We ran r²SCAN+D4 on the (001) surface plane of monoclinic ZrTe<sub>2</sub>Se [P2<sub>1</sub>/m, #11] and found that its vacuum work function is 5.00 eV.
We ran DFT (r2SCAN) on monoclinic Mg<sub>3</sub>TeSe<sub>2</sub> [Cc, #9] and found that its ion-clamped dielectric constant (r²SCAN) is 4.54.
When the (001) surface plane of tetragonal La<sub>2</sub>GeS [I4<sub>1</sub>/amd, #141] is calculated with DFT (r2SCAN), the surface energy per unit area is 0.64 J m⁻².
We ran r²SCAN+rVV10 on orthorhombic LaOI [Imm2, #44] and found that its ΔE<sub>f</sub> is -3.02 eV per atom.
We ran DFT (r2SCAN) on the (011) surface of Li5Ni4GaTi2O12 [C2] (remark: may be polar) and found that its surface energy per unit area is 1.31 J m⁻².
When hexagonal PdTi<sub>4</sub>N<sub>3</sub> [P6<sub>3</sub>/mmc, #194] is calculated with DFT (r2SCAN), the cell volume per atom is 11.1 A^3/atom.
We ran DFT (r2SCAN) on orthorhombic BaC<sub>7</sub> [Cmmm, #65] and found that its density is 3.68 g/cm³, its energy relative to competing phases is 13 meV/atom, its cohesive energy is 7.03 eV per atom and its Fermi-level density of states is 0.24 per eV per atom.
We ran DFT (r2SCAN) on monoclinic YTa<sub>3</sub>O<sub>6</sub> [C2/m, #12] and found that its density is 9.40 g/cm³, its cohesive energy is 7.24 eV per atom and its Fermi-level density of states is 0.157 per eV per atom.
When cubic Sc<sub>3</sub>MnCo<sub>4</sub>Ru<sub>4</sub>Al<sub>4</sub> [P-43m, #215] is calculated with DFT (r2SCAN), the calculated E<sub>gap</sub> is 0.00 eV.
We ran r²SCAN+rVV10 on orthorhombic GeSiO<sub>4</sub> [Cmmm, #65] and found that its magnetic moment is 0.00 μB per atom.
We ran DFT (r2SCAN) on orthorhombic TlPdF<sub>5</sub> [P2<sub>1</sub>2<sub>1</sub>2<sub>1</sub>, #19] and found that its cell volume per atom is 15.5 A^3/atom.
When tetragonal NiCu<sub>2</sub>ZnGa [I4mm, #107] is calculated with DFT (r2SCAN), the density is 8.84 g/cm³, the energy relative to competing phases is 52 meV/atom, the cohesive energy is 3.52 eV per atom and the Fermi-level density of states is 0.31 per eV per atom.
We ran hybrid DFT (HSE06) on rhombohedral InSiSe<sub>3</sub> [R-3, #148] and found that its calculated E<sub>gap</sub> is 1.68 eV.
We ran HSEsol on monoclinic MgIn<sub>4</sub>Se<sub>7</sub> [P2<sub>1</sub>, #4] and found that its calculated min. direct gap is 1.63 eV, its calculated band gap including spin-orbit coupling is 1.58 eV, its density is 5.09 g/cm³ and its energy relative to competing phases is 19 meV/atom.
We ran optB86b-vdW on Ba15O14 [R-3m] and found that its density is 5.92 g/cm³, its energy relative to competing phases is 10 meV/atom and its Fermi-level density of states is 0.13 per eV per atom.
When triclinic Cs<sub>4</sub>TlZr<sub>7</sub>Ti<sub>4</sub>Nb<sub>7</sub>O<sub>42</sub> [P1, #1] is calculated with r²SCANh, of the electrons alone, at long wavelengths, the n is 1.871 and the birefringence is 0.242.
When tetragonal Ta<sub>3</sub>Se<sub>2</sub> [I4/mmm, #139] is calculated with r²SCAN+rVV10, the density is 12.00 g/cm³, the energy relative to competing phases is 37 meV/atom, the cohesive energy is 6.67 eV per atom and the Fermi-level density of states is 0.35 per eV per atom.
When monoclinic Ba<sub>4</sub>PdAs<sub>2</sub> [Cc, #9] is calculated with r²SCAN+rVV10, the density is 5.60 g/cm³, the energy relative to competing phases is 11 meV/atom and the cohesive energy is 3.90 eV per atom.
We ran r²SCANh on HgZnSi2As3P [Pc] and found that its static ε<sub>r</sub> is 14.1.
We ran rev-vdW-DF2 on tetragonal Ba<sub>2</sub>O [P4/nmm, #129] and found that its density is 4.02 g/cm³, its energy relative to competing phases is 69 meV/atom and its Fermi-level density of states is 0.57 per eV per atom.
When rock-salt CdO is calculated with r²SCAN+rVV10, the magnetic moment is 0.00 μB per atom.
We ran hybrid DFT (HSE06) on orthorhombic Bi<sub>2</sub>Al<sub>4</sub>O<sub>9</sub> [Pbam, #55] and found that its calculated E<sub>gap</sub> is 4.09 eV.
We ran r²SCAN, of the electrons alone, at long wavelengths on Li2ZrS3 [C2/m] and found that its birefringence is 0.320 and its n is 2.546.
We ran hybrid DFT (HSE06) on ScZr2TaO8 [P-1] and found that its calculated E<sub>gap</sub> is 4.88 eV.
We ran DFT (r2SCAN) on Cs3NdSb2O6 [P-3m1] and found that its cell volume per atom is 23.1 A^3/atom.
We ran DFT (r2SCAN) on the (101) surface plane of monoclinic BAs<sub>3</sub>O<sub>6</sub> [P2<sub>1</sub>, #4] and found that its surface energy per unit area is 0.42 J m⁻².
We ran Boltzmann equation in PET-MAD, on a structure that the potential relaxed and DFT didn't on cubic Sc<sub>3</sub>GaO<sub>6</sub> [Ia-3, #206] (temperature: 300) and found that its off-diagonal share of the lattice thermal conductivity at room temperature in an MLIP-based BTE calculation is 18.00 %, its four-phonon scattering rate normalized to the total rate for heat-carrying phonons at room temperature (BTE with MLP force constants) is 3.0 %, its cutoff MFP giving half of the total lattice thermal conductivity at room temperature by the BTE with a machine-learned force field is 32.7 nm, its κ<sub>L</sub> along a at room temperature (MLIP, BTE) is 6.14 W m-1 K-1, its κ<sub>ph</sub>,b (300 K, MLIP + BTE) is 6.14 W m-1 K-1 and its MLIP-based BTE lattice thermal conductivity along c at room temperature is 6.14 W m-1 K-1.
When the (100) surface plane of tetragonal GeSiC<sub>2</sub> [P-4m2, #115] is calculated with DFT (r2SCAN), the surface energy per unit area is 2.96 J m⁻².
When cubic Lu<sub>2</sub>HgS<sub>4</sub> [Fd-3m, #227] (gap: HSE06, wavelength: 589, thickness: 500) is calculated with r²SCAN with independent particles and HSE06's gap, at long wavelengths, the static refractive index in the independent-particle approximation is 2.54 and the static birefringence Δn (IPA) is 0.000.
We ran G0W0@r²SCAN on chalcopyrite ZnGeSb<sub>2</sub> and found that its p-type Fermi surface complexity factor N<sub>v</sub>*K* from G0W0 is 1.0, its hole mass m<sub>h</sub> at the G_0W_0 level (min. over directions) is 0.27 m_0, its G0W0 hole effective mass along the heaviest direction is 0.30 m_0, its assured G₀W₀ valence-band complexity factor is 1.0 and its assured valence-band density of states effective mass in the G0W0 approximation is 0.28 m_0.
When Be4TeO7 [P63mc] is calculated with DFT (r2SCAN), the calculated E<sub>gap</sub> is 3.47 eV.
When RbNaAl2(CN2)4 [P21212] is calculated with DFT (r2SCAN), the bulk modulus B is 89 GPa.